[DFT-r2SCAN] Al3Ni4Mg [P4/mmm]: real permittivity ε′ at 633 nm = -1.2, absorptive part ε_2 of the complex permittivity for 633 nm light = 8.5
[r²SCAN shifted to the HSE06 gap] Fr2CaH4 [I4/mmm]: static index of refraction (electronic only) = 1.79, high-frequency dielectric constant = 3.20, index of refraction n for 589 nm light = 1.84, long-wavelength Δn = 0.004, optical anisotropy Δn (589 nm) = 0.007, Abbe number V_d = 18
[DFT-HSE06] NbSbO4 [Pna21]: theoretical lowest direct bandgap = 3.82 eV, theoretical SOC-corrected band gap = 3.71 eV, theoretical lowest direct energy gap with spin–orbit effects = 3.81 eV [experimental value: band gap 3.12 eV (powder), band gap 3.1 eV (powder)]
[DFT-r2SCAN] Au14ZnGa [Cmmm]: real permittivity ε′ at 633 nm = -12, absorptive part ε_2 of the complex permittivity for 633 nm light = 4.9
[DFT-r2SCAN] GaTb3O6 [Cmc21]: bulk-to-shear modulus ratio = 2.27, v_l = 5.55 km s⁻¹, transverse acoustic velocity = 2.92 km s⁻¹, average sound speed v_avg = 3.27 km s⁻¹, characteristic Debye temperature Θ = 409 K, minimal lattice thermal conductivity (k_min) = 1.1 W m⁻¹ K⁻¹
[DFT-r2SCAN] SrAg [Pnma]: electronic density of states at the Fermi level N(E_F) = 0.57 per eV per atom
[r²SCAN+rVV10] Ca4NBr5 [C2/m]: electron effective mass m_n* (density of states) = 1.8 m_0, N_c at 300 K = 6.1e+19 per cm³, splitting between the lowest and second-lowest conduction bands = 0.32 eV, m_h* = 4.9 m_0, density-of-states mass m_d* for holes = 7.6 m_0, effective density of states in the valence band at 300 K = 5.3e+20 per cm³
[DFT-r2SCAN] La2NiRh3Si4 [P-4m2]: d_NN(Ni–Si) = 2.42 angstrom, d_NN(Rh–Si) = 2.42 angstrom, d_NN(La–Rh) = 3.20 angstrom
[DFT-HSE06] Gd(SO3)F [P21/m]: theoretical VBM–CBM gap = 6.26 eV
[DFT-r2SCAN] BiFe2Y6 [Immm]: nearest-neighbour Fe–Fe distance = 2.21 angstrom, d_NN(Y–Fe) = 2.86 angstrom, d_NN(Y–Bi) = 3.17 angstrom
[DFT-r2SCAN] AlPtLa [P-62m]: formation energy from the elements = -1.11 eV atom⁻¹
[DFT-r2SCAN] Ti5O [C2/c]: 450 nm reflectance = 53 %, 550 nm reflectance = 56 %, 633 nm reflectance = 57 %, 650 nm reflectance = 57 %